Simulation summary

MgMnIrPt (space group F-43m) by HSE06 hybrid DFT (remark: not the ground state) => elastic constant C44 108.8 GPa, maximum local spin moment 4.262 Bohr magnetons, Poisson's ratio (Hill) 0.299, polycrystalline longitudinal sound velocity 4.491 km/s, transverse sound velocity vt of the polycrystalline aggregate 2.403 km/s, θD from elastic constants 325.0 K